First-principles data

crystal  symmetry  case  theory  theoretical Eg [eV]  lab value
InGaP2(11-20) slab  P3m1  8.1 Å film  revPBE  1.75  bulk InGaP2 (phase not stated): band gap 1.86 eV (lattice-matched to GaAs; varies with ordering)
BiSbTe3  P21/m  sheet, 2 layers  HSEsol  0.70  -
Ba2HfO4(001) slab  I4/mmm  20.4 Å film  GGA-PBE  2.78  -
Pd2Si  P-62m  (10-10) surface, 11.2 Å film  GGA-PBEsol  0.00  bulk Pd2Si (P-62m): band gap 0 eV (a metal, no gap)